Calculated properties

tetragonal BaGe3Pd (I4mm) (at p = 0.5 GPa) was studied in MACE-MPA-0 (machine-learned potential), where its lowest optical phonon at the zone centre (negative if imaginary) equals 84.40 cm⁻¹.
Within PBEsol+D3(BJ), tetragonal AuH5Rb2 (I4mm) is found to have a lowest optical phonon at the zone centre (negative if imaginary) of 67.63 cm⁻¹.